Computed values

Compound  System  Method  Remark  Result
bare Pt(111)  one impact of a neutral 4 eV Xe atom, incident at 45° from the normal, on a line that passes 0.88 Å from Pt at the top and 1.29 Å from Pt at the top, slab at 0 K, at the moment of the greatest force on the projectile  PBEsol on r2SCAN geometries  not checked against measurements; one trajectory, not a mean  E_pot relative to the resting slab plus the isolated projectile 1.40 eV
a-Al2O3 with 7.2 F/nm²  reaction Al* + 3 F* + 3 HCOOH(g) → Al vacancy + Al(HCOO)3(g) + 3 HF(g) at a top Al atom (originally bonded to 2 O and 2 F), 1.11 nm² cell  RPBE//r2SCAN+rVV10  r2SCAN+rVV10 missed its lab check on which materials etch; one patch of a glass that a learned potential made; the surface is metastable, as it has a lower form  ΔE_overall per atom removed 2.13 eV